First-principles data

With DFT (PBE), we obtain for B substituting for C (site 4 of 5) in SnSi4C5 (P3m1) (1 in 15) (remark: doubtful) a total spin magnetic moment of the cell of 0.104 Bohr magnetons and a largest on-site spin moment of 0.014 Bohr magnetons.
With AM05, we obtain for neutral V_Sn in trigonal lithium tin nitride Li2SnN2 (P-3m1) (45-atom supercell) a total spin magnetic moment of the cell of 4 Bohr magnetons and a largest on-site spin moment of 0.342 Bohr magnetons.
With DFT (PBEsol), we obtain for neutral Cu_i in monoclinic lanthanum yttrium tantalum oxide LaYTa2O8 (C2) (24-atom supercell) a total spin magnetic moment of the cell of 0.998 Bohr magnetons and a largest on-site spin moment of 0.058 Bohr magnetons.
With DFT-LDA, we obtain for Li substituting for Zn in InGaZnO4 (R3m) (1 in 4) a total spin magnetic moment of the cell of 1 Bohr magnetons and a largest on-site spin moment of 0.163 Bohr magnetons.
Calculations on Bi_Se (next to 3 Pt) in trigonal PtSn2S4Se2 (P3m1) (1/8 substitution) with DFT-LDA (remark: doubtful) yield a total spin magnetic moment of the cell of 0.000 Bohr magnetons and a largest on-site spin moment of 0.000 Bohr magnetons.
Calculations on neutral V_In (site 3 of 4) in trigonal indium aluminum nitride In2AlN3 (P3m1) (36-atom supercell) with PBEsol+D3 (remark: doubtful: the moment doesn't fit the electron count, so bands are partly filled on this k-mesh) yield a total spin magnetic moment of the cell of 2.797 Bohr magnetons and a largest on-site spin moment of 0.744 Bohr magnetons.
Calculations on Mn_Ni in cubic cobalt nickel silicide CoNiSi (F-43m) (1/8 substitution) with DFT (PBEsol) (remark: doubtful) yield a total spin magnetic moment of the cell of 9.789 Bohr magnetons.
Calculations on Si_B in orthorhombic lithium orthothioborate (Li3BS3) (Pnma) (1/4 substitution) with DFT (PBEsol) yield a total spin magnetic moment of the cell of 1 Bohr magnetons and a largest on-site spin moment of 0.216 Bohr magnetons.
Calculations on neutral V_Zn (site 5 of 6) in monoclinic Zn3S2Se (Cm) (36-atom supercell) with DFT-LDA (remark: doubtful: the moment doesn't fit the electron count, so bands are partly filled on this k-mesh) yield a total spin magnetic moment of the cell of 0.685 Bohr magnetons and a largest on-site spin moment of 0.103 Bohr magnetons.
With DFT (PBEsol), we obtain for W substituting for Nb (3-fold site) in NaLiNb2O6 (R3) (1 in 8) a total spin magnetic moment of the cell of 1 Bohr magnetons.
Calculations on a neutral Ga vacancy in CoGa2O4 (Fd-3m) (28-atom cell) with DFT (PBE) (remark: doubtful) yield a total spin magnetic moment of the cell of 0.015 Bohr magnetons and a largest on-site spin moment of 2.800 Bohr magnetons.
Calculations on P_C (next to 1 Si and 3 Ti) in hexagonal TiSiC2 (P6_3mc) (1/16 substitution) with DFT (PBEsol) (remark: doubtful) yield a total spin magnetic moment of the cell of 0.256 Bohr magnetons and a largest on-site spin moment of 0.038 Bohr magnetons.